First-principles data

DD-PBE0 on HSE06 geometries gives a complex of an aluminum substitutional on gallium and a cadmium substitutional on gallium (Al$_\text{Ga}$–Cd$_\text{Ga}$) in GaN (charge 0, spin 1/2, about Cs symmetry, nucleus: Ga with 4 N at 1.94 to 1.95 Å, 1.95 Å from the atom with the most spin) (remark: the isotropic part lacks core polarization) an isotropic hyperfine parameter a(⁶⁹Ga) of -79.8 MHz and a dipolar hyperfine coupling T(⁶⁹Ga) (A∥ = A$_{iso}$ + 2T) of 1.76 MHz. PBEsol on HSE06 geometries gives S on O's site next to a vacancy of Ga in β-Ga2O3 [C2/m] (charge 0, spin 1/2, on the Ga site with 4 O at a mean 1.84 Å and the O site with 3 Ga at a mean 1.87 Å, about C1 symmetry, nucleus: Ga with 3 O at 1.83 to 1.87 Å and 1 S at 2.30 Å, 2.3 Å from the atom with the most spin) (remark: a lower, rearranged state exists; the isotropic part lacks core polarization) an isotropic hyperfine parameter a(⁶⁹Ga) of -58.7 MHz and a dipolar hyperfine coupling T(⁶⁹Ga) (A∥ = A$_{iso}$ + 2T) of 3.28 MHz.